* monoclinic C16H14N8S2 (#14): r²SCAN+rVV10 shifted to the HSE06 gap 589 nm refractive index for polarization 5° off the c-axis 1.68, refractive index along the b axis at 589 nm 1.91, refractive index at 589 nm nearly normal to the bc plane 2.03
* Fr2GaF5 (P4/mmm): r2SCAN meta-GGA mh* (ab plane) 6.1 m₀, effective mass of holes in the c direction 5.0 m₀